{"formula": "AlGaP2", "sg": "P-4m2", "xc": "r²SCAN", "remark": "doubtful: it includes the strain energy of another functional's geometry", "energy of mixing ΔE_mix (reference states: GaP and AlP, both in space group F-43m) [meV/atom]": 2.493}